First-principles data

crystal & symmetry & case & theory & remark & result \\
\hline
pseudomorphic Zn film on Mg(0001) & - & 3 ML thick & r2SCAN+rVV10 & - & work function 4.20 eV; shortest distance from the first layer to substrate Mg 2.82 Å; magnitude of the top layer's Hirshfeld spin moment per atom 0.00 μB \\
single Cu atom on suspended single-layer 1H-TaS2 with one V_S in the top face & - & at its adsorption site for approach from above, sheet supercell of 47 atoms & rev-vdW-DF2 & - & work function (on the atom's side) 5.87 eV \\
Mo & Im-3m & unsupported (110) film with a thickness of 0.67 nm, made, 3 atomic planes, ordered array of 7.1 H adatoms per nm² on the upper surface & r2SCAN meta-GGA & this method missed its lab check on elements' work functions & work function (mean of the top and bottom faces) 4.65 eV \\
NiSi & Pnma & free-standing 3.06 nm thick (001) film, 44 atomic layers, both faces Si-terminated and cut 0.59 Å above the next Ni layer & r2SCAN meta-GGA & this method missed its lab check on elements' work functions & work function 4.54 eV \\
an adlayer of PF3 on Al/Ni-terminated NiAl(110) & - & 0.94 nm² cell & rev-vdW-DF2 & - & work function (1.1 per nm²) 5.04 eV; mean Bader charge per adsorbate (1.1 per nm²) -0.13 e; work function (2.1 per nm²) 5.13 eV; mean Bader charge per adsorbate (2.1 per nm²) -0.11 e; work function (3.2 per nm²) 5.20 eV; mean Bader charge per adsorbate (3.2 per nm²) -0.10 e \\
an adlayer of SiCl on Si-terminated NiSi2(111) & - & 1.15 nm² cell & rev-vdW-DF2 & - & work function (0.9 per nm²) 4.97 eV; mean Bader charge per adsorbate (0.9 per nm²) -0.06 e; work function (3.5 per nm²) 4.96 eV; mean Bader charge per adsorbate (3.5 per nm²) 0.06 e; work function (5.2 per nm²) 4.97 eV; mean Bader charge per adsorbate (5.2 per nm²) 0.07 e \\
Ir(111) slab, initially bare, with N surface coverage of 3.9 atoms per square nanometre & - & cell area 0.76 nm² & r2SCAN+rVV10 & this method missed its lab check on level shifts & work function 5.88 eV; change in work function from the unmodified surface 0.23 eV \\
CoSi2 & Fm-3m & unsupported (110) film with a thickness of 0.75 nm, made, 4 atomic planes, ordered array of 5 N adatoms per nm² on the upper surface & PBEsol on rescaled r2SCAN geometries & this method missed its lab check on elements' work functions & work function (mean of the top and bottom faces) 5.23 eV \\
pristine Ru(0001) & - & full inhibitor layer of 1-octanethiol (bound by OctSH → C8H17S* + ½ H2), grafting density 5.7 molecules/nm², 1.57 nm² simulation cell & r2SCAN+rVV10 & - & work function 2.70 eV \\
MoP & P-6m2 & unsupported (0001) film with a thickness of 1.75 nm, made, 11 atomic planes, top and bottom surfaces terminated by phosphorus & r2SCAN meta-GGA & this method missed its lab check on elements' work functions & work function 5.65 eV \\
Mo-covered Mo5Si3(110) surface with Si termination (atomic Mo adlayer) & - & A = 1.01 nm² & rev-vdW-DF2 & - & work function (1.0 per nm²) 4.53 eV; mean Bader charge per adsorbate (1.0 per nm²) 0.02 e; work function (14.9 per nm²) 4.64 eV; mean Bader charge per adsorbate (14.9 per nm²) 0.05 e; work function (17.9 per nm²) 4.33 eV; mean Bader charge per adsorbate (17.9 per nm²) 0.03 e \\
adlayer of cod on Si-terminated PtSi(011) (axes b < a < c) & - & 1.58 nm² cell, cod: 1,5-cyclooctadiene & rev-vdW-DF2 & - & work function (3.2 per nm²) 3.88 eV; mean Bader charge per adsorbate (3.2 per nm²) -0.84 e \\